formula; symmetry; theory; remark; formation energy per atom [eV atom⁻¹]
Sr2ZnCuO4; Amm2; PBEsol+D3(BJ); doubtful: it includes the strain energy of another functional's geometry; -2.0
orthorhombic AgPt₃; #47; r²SCAN; -; 0.0
trigonal NaLiZnS₂; #156; PBEsol; -; -1.1
monoclinic Sc₄PTe₄; #12; PET-MAD-S 1.6 (machine-learned potential); -; -1.5